Simulation summary

Q: What does r²SCAN give for an extra Ba atom in amorphous SiO2 (charge +2, mean over cells) (remark: a learned potential made the glass)?
A: The QTAIM charge of Ba at the start of migration is 1.74 e, the M$_{tot}$ at the migration IS is 0 Bohr magnetons, the shortest interatomic distance to Ba in the initial state of migration is 2.73 Å and the E$_{strain}$(IS) of the amorphous host, migration is 1.04 eV.

Task: estimate the r²SCAN result for an extra Ba atom in hydrogenated amorphous silicon carbonitride (SiCN:H) with 39% H (charge +1, mean over cells' lowest sites) (remark: the glass is a bond-switching model; charge or spin leaves the guest in some cells).
Answer: Bader charge on the Ba atom 1.45 e and total magnetization 1 Bohr magnetons

Q: What does r²SCAN give for an extra Ba atom in amorphous Si3N4 (charge 0, mean over cells' lowest sites) (remark: a learned potential made the glass; the guest binds to a flaw of the glass in some cells)?
A: The Bader charge on the Ba atom is 1.50 e and the total magnetization is 0 Bohr magnetons.

Q: What does r²SCAN give for an extra Ba atom in OSG (SiCOH) with a methyl group on every Si (charge 0, mean over cells' lowest sites) (remark: the glass is a bond-switching model)?
A: The Bader charge on the Ba atom is 1.65 e and the total magnetization is 0 Bohr magnetons.

Q: What does r²SCAN give for barium interstitial in hydrogenated silicon nitride glass (SiN:H), 20 at.% hydrogen (charge +2, mean over cells' lowest sites) (remark: the glass is a bond-switching model; the guest binds to a flaw of the glass in some cells)?
A: The Bader charge on the Ba atom is 1.58 e and the total magnetization is 0 Bohr magnetons.